DFT results

Crystal  Symmetry  System  Method  Remark  Magnetic moment [Bohr magnetons per atom]
Co-Pt-Cu compound Co₂Pt₂Cu₃  No. 12  -  DFT-HSE06  -  0.72
tungsten iron boride W₂FeB₂  No. 127  +1% uniaxial strain along [001]  DFT (LDA)  -  0.29
zinc copper molybdenum oxide ZnCuMo₂O₈  No. 2  at 16 GPa  DFT-HSE06  -  0.08
Hf2Mn2N  Cmmm  on the lattice of Hf2Ti2N  PBEsol+SOC  -  1.07
Mn-Co-Pb compound Mn₂CoPb  No. 216  -  r2SCAN-L  -  2.20
Ru-Co-Ni compound RuCo₃Ni₂  No. 38  -  DFT-PBEsol  -  0.91
Rh5PtNi4  P3m1  -  DFT (LDA)  -  0.33
manganese gallium bismuth oxide MnGa₂BiO₈  No. 65  -  TM  -  0.17
C₆H₆Cl₆FeO₉Ru₂  No. 2  -  TASK  -  0.13
Zr-Co-In compound ZrCo₂In  No. 225  -  OFR2  -  0.26
H₄FeO₂Br₂  No. 12  spins parallel  MVS  -  0.44
TiVSn2S8  P2/m  +1% biaxial strain in the (001) plane  HSE06+D3(BJ)  -  0.08
Fe-Mn-Pd-Ni compound Fe₂MnPdNi₄  No. 123  -  HSE03  -  1.64
V-Fe-Ga compound V₄Fe₅Ga  No. 123  -  DFT-PBEsol  -  0.23
cadmium nickel oxide CdNiO₂  No. 47  on the lattice of MgNiO2  PBEsol+SOC  -  0.00
Fe7Co3PdNi3  P4mm  -  DFT-r2SCAN  doubtful: it relaxed to a cell whose proportions differ from the given one's by over 8%  2.08
ZrFeBC  P4/nmm  -  DFT-PBEsol  not the ground state  0.31
Co-Ni compound CoNi₅  No. 12  -1% biaxial strain in the (001) plane  optB88-vdW  -  0.77
molybdenum vanadium selenide Mo₃VSe₈  No. 187  -  rev-vdW-DF2  -  0.07
molybdenum iridium oxide Mo₂IrO₆  No. 164  at 5 GPa  DFT (LDA)  not the ground state  0.40
sodium cobalt rhodium fluoride NaCoRhF₆  No. 149  -  rSCAN  -  0.33
copper uranium fluoride Cu₂UF₆  No. 150  -  DFT-PBEsol  -  0.22
uranium tungsten boride UWB₄  No. 65  -  DFT-PBEsol  -  0.09
Ni-Cu-Pd compound Ni₁₀CuPd  No. 187  -  DFT-PBEsol  -  0.58
vanadium gallium oxide VGaO₃  No. 161  on the lattice of AlGaO3  DFT-HSE06  -  0.40
Co3Ni3In2  R3m  -  DFT-PBEsol  -  0.60
Mn-Co-Pb compound MnCo₂Pb  No. 225  +1.5% uniaxial strain along [001], other dimensions held  PBEsol+SOC  -  1.27
Co-Cu-In compound Co₂CuIn₂  No. 139  -2.4% uniaxial strain along [100]  DFT-r2SCAN  -  0.70
Fe-Rh-Pd compound Fe₂Rh₅Pd  No. 139  -  DFT-PBEsol  -  0.00
URuGa  P-62m  +2.25% uniaxial strain along [0001]  mBEEF  -  0.64
barium rhodium zinc selenide Ba₂RhZnSe₆  No. 225  -  SOGGA11  -  0.10
Pd-Co-Pt-Sn compound PdCo₂PtSn₂  No. 156  -  DFT (LDA)  -  0.05